First-principles data

With TASK, we obtain for an interstitial O defect in the near-interface region of a SiO2/4H-SiC(11-20) stack (7.4 Å into the 4H-SiC from interface 2, bonded to 1 C + 2 Si at charge +2, bonded to 4 Si at charge -2) (remark: one site in one model; the same calculation in HSE06 missed its lab check) an effective U for charge state +1 of 0.45 eV and an effective U for charge state 0 of 3.40 eV.

Calculations on C2H5* → C2H4* + H* on the Si/Ti-terminated C54-TiSi2(131) surface (lattice parameters a < b < c) with rev-vdW-DF2 yield a C-H bond length in the transition state (breaking bond) of 1.75 angstrom, a rigid-slab imaginary frequency at the first-order saddle point, given as a positive number of 451 1/cm, a total net Bader charge of the adsorbed species in the TS geometry of -0.59 e and a zero-point energy contribution to the forward activation barrier of -0.15 eV.